According to r2SCAN+rVV10, an unsupported 8-cation-layer (011) slab cleaved from ferroelectric o-Hf₀.₅Zr₀.₅O₂ (Pca21) (polar axis c, Hf and Zr in alternate planes, at +1.5% biaxial strain, with 1 × (OH⁻ added on the positive face and H⁺ added on the negative face) per 39 Å² cell) (remark: not checked against measurements) has an average bond length in cation layer 7 from the positive polar surface of 2.154 Å and an average bond length in cation layer 8 from the positive polar surface of 2.093 Å. At the r2SCAN+rVV10 level, an unsupported 8-cation-layer (110) slab cleaved from ferroelectric o-HfO₂ (Pca21) (polar axis c, with 1 × (O added as a peroxide) on each face per 36 Å² cell) (remark: not checked against measurements) shows an average bond length d_avg in cation layer 7 counted from the side where the vacuum level is higher of 2.137 Å and an average bond length d_avg in cation layer 8 counted from the side where the vacuum level is higher of 2.084 Å.